DFT results

Task: estimate the r2SCAN+rVV10 result for a top Sn atom (originally bonded to 6 F) carrying 3 C2H5 (the surface has 3 F fewer) on SnF4(001) (1.65 nm² cell) (remark: a state may be metastable).
Answer: Bader charge of the Sn atom 1.69 e, total Bader charge of the ligands -0.75 e, outward displacement of the Sn atom 2.55 Å, length of the Sn atom's shortest bond to the surface 2.24 Å and number of the Sn atom's remaining bonds to the surface 1

Task: estimate the r²SCAN result for tin on the tantalum site in LiNbO3-type lithium tantalate (remark: this charge state isn't settled).
Answer: Bader charge of the Sn atom (defect charge +3) 2.58 e